Task: estimate the DFT (LDA) result for V<sub>2</sub>Fe (P-3m1) (constrained to the V<sub>2</sub>Ru lattice).
Answer: density of states within about 0.2 eV of the Fermi level 1.235 states/eV per atom, mean Fermi velocity 2.574 10⁵ m/s and largest spin moment on one atom 0.000 μB

Q: What does DFT-PBEsol give for Ta<sub>2</sub>Nb<sub>4</sub>As<sub>3</sub>Bi<sub>3</sub> (Cm) (+3% (100) biaxial strain)?
A: The volume is 20.3 Å³/atom.

Q: What does HSE06+D3(BJ) give for Na<sub>2</sub>H<sub>11</sub>PO<sub>8</sub> (Pmn2<sub>1</sub>) (under uniaxial strain of +1.5% in the [100] direction)?
A: The calculated band gap is 7.17 eV.

Q: What does rev-vdW-DF2 give for epsilon-InSe (P-6m2) (under uniaxial strain of +2.4% in the [11-20] direction)?
A: The volume is 30.1 Å³/atom.

Task: estimate the DFT-PBEsol result for HfTaMo2Ge2 (P4mm) (remark: doubtful: the cell is unstable against strain in DFT).
Answer: elastic constant C11 203.2 GPa, elastic constant C12 260.4 GPa, elastic constant C13 127.1 GPa, elastic constant C33 376.3 GPa and elastic constant C44 71.53 GPa

Task: estimate the DFT-r2SCAN result for Ca<sub>6</sub>AlFeO<sub>2</sub> (Fm-3m).
Answer: largest spin moment on one atom 2.887 μB

Q: What does DFT-r2SCAN give for Sc<sub>5</sub>As<sub>4</sub>Te (Immm)?
A: The lattice constant a is 3.922 Å, the lattice constant b is 5.578 Å, the lattice constant c is 19.70 Å, the density is 5.025 g/cm³ and the mean distance to the nearest neighbour is 2.722 Å.

Task: estimate the DFT-r2SCAN result for Nb2Si3C5 (I-4m2).
Answer: volume 11.9 Å³/atom

Q: What does DFT-r2SCAN give for BaHgGe (P63/mmc)?
A: The volume is 30.4 Å³/atom.

Task: estimate the DFT-r2SCAN result for LiCN (Pnma) (remark: doubtful: it relaxed to a cell whose proportions differ from the given one's by over 8%).
Answer: calculated smallest direct gap 5.906 eV

Q: What does DFT-PBEsol give for Na<sub>2</sub>InH<sub>5</sub> (P4/mmm) (remark: without LO-TO splitting)?
A: The highest zone-center phonon frequency is 1716 cm-1.

Q: What does DFT-r2SCAN give for ordered PbCdS<sub>0.5</sub>Se<sub>1.5</sub> (Cm) (3 GPa) (remark: doubtful)?
A: The mean electron effective mass is 0.21 m_e.